Simulation summary

Calculations on an ordered monolayer of the aminosilane C15H35NOSi (O-H* + R-SiMe2(NMe2) → O-SiMe2R* + HNMe2, R = 11-hydroxyundecyl) on OH-terminated α-quartz SiO<sub>2</sub>(0001) with 9.7 geminal OH groups per nm² with rev-vdW-DF2 (remark: this kind of calculation missed its lab check) yield a coverage Γ of lowest E per molecule (tested at 1.95, 2.44 and 3.25) of 1.95 molecules/nm².
With HSE06 on r²SCAN geometries, we obtain for an O atom (bonded to 2 In and 2 Zn; to 2 In and 1 Zn without the defect; 3.38 Å from the defect) at an O vacancy (charge 0; the missing O was bonded to 1 In, 1 Ga and 2 Zn; nearest metals In at 1.6 Å, Zn at 1.8 Å, Ga at 2.3 Å, Zn at 2.8 Å and Ga at 3.4 Å) in amorphous InGaZnO4 (cooled at 270 K/ps) (remark: such values missed their lab check; a learned potential made the glass) a ¹⁷O quadrupole coupling constant (C_Q) of 3.11 MHz.